First-principles data

Within LDA, Ta₅WCo₄ [P4/mmm] is found to have a calculated E_gap of 0.0 eV.